First-principles data

oxygen atom adsorbed on the clean (100) facet of TiN, adsorbate surface density 0.86 × 10¹⁸ m⁻²; rev-vdW-DF2 (remark: a bond of the surface opens); shortest bond from adsorbate O to surface Ti 1.65 Å